hexagonal HfZrN2 [P6_3/mmc, #194]; r²SCAN; bulk modulus K: 263 GPa
YThGeAs [R3m]; r²SCAN+rVV10; bulk modulus K: 85 GPa
orthorhombic sodium magnesium hydride [Pnma, #62]; r²SCAN; bulk modulus K: 30 GPa
Tb3Cu3Sb4 [I-43d]; r²SCAN; bulk modulus K: 84 GPa
hexagonal RbTe2O6 [P6_3mc, #186]; r²SCAN; bulk modulus K: 82 GPa
rhombohedral Li2Lu2Y4N7 [R3m, #160]; r²SCAN; bulk modulus K: 150 GPa
rhombohedral PbSnGe2Te4 [R3m, #160]; r²SCAN+rVV10; bulk modulus K: 36 GPa
cubic NiBe5 [F-43m, #216]; r²SCAN; bulk modulus K: 149 GPa
SbTeI [C2/m]; r²SCAN+D4; bulk modulus K: 18 GPa
PbS2 [P-3m1]; r²SCAN+rVV10; bulk modulus K: 34 GPa
orthorhombic rhenium(IV) oxide [Pbcn, #60]; GGA-PBEsol; bulk modulus K: 303 GPa
Cr3Si4 [I4/mmm]; r²SCAN; bulk modulus K: 222 GPa
orthorhombic BaCdSiO4 [Ama2, #40]; r²SCAN; bulk modulus K: 67 GPa
MoTc4Si3 [C2/m]; r²SCAN; bulk modulus K: 275 GPa
tetragonal DyRhGa5 [P4/mmm, #123]; r²SCAN; bulk modulus K: 98 GPa
trigonal Ge2N3H [P-3, #147]; r²SCAN; bulk modulus K: 87 GPa
monoclinic SrCa2GeS4 [Cm, #8]; r²SCAN+rVV10; bulk modulus K: 52 GPa
orthorhombic Y2Pd5Ga3 [Cmc2_1, #36]; r²SCAN; bulk modulus K: 123 GPa
BPH4 [Pmmn]; r²SCAN+rVV10; bulk modulus K: 18 GPa
rhombohedral Mg3WO6 [R3, #146]; r²SCAN+U; bulk modulus K: 156 GPa
tetragonal Co4Be17Al3 [I-42m, #121]; r²SCAN; bulk modulus K: 159 GPa
hexagonal InNb3S6 [P6_322, #182]; r²SCAN; bulk modulus K: 45 GPa
Sc2Si4O11 [C2221]; r²SCAN; bulk modulus K: 118 GPa
CaZn2Al2Ge2 [P-6m2]; r²SCAN; bulk modulus K: 63 GPa
orthorhombic ScAl3O6 [Pbcn, #60]; r²SCAN; bulk modulus K: 163 GPa
tetragonal CuZn2Au3Si2Te8 [P-4, #81]; r²SCAN; bulk modulus K: 55 GPa
Na3YSi6O15 [C2/m]; r²SCAN; bulk modulus K: 72 GPa
tetragonal Re2IrAl3Ge2 [P4mm, #99]; r²SCAN; bulk modulus K: 210 GPa
trigonal YSc2N3 [P-3m1, #164]; r²SCAN; bulk modulus K: 195 GPa
tetragonal Mg2VIr3 [P4/mmm, #123]; r²SCAN; bulk modulus K: 189 GPa
rhombohedral Li2Sr2Ca2Ge2Te4Se3 [R-3m, #166]; r²SCAN+rVV10; bulk modulus K: 34 GPa
tetragonal Zr3Te2 [I4/mmm, #139]; r²SCAN+D4; bulk modulus K: 47 GPa